Simulation summary

[RPBE//r2SCAN+rVV10] otherwise clean InAs(110), reaction Cl* → Cl(g) (desorption of a radical) at a surface In atom, a neighbouring As bears nothing, 1.57 nm² cell (remark: not checked against measurements): E_des = 2.22 eV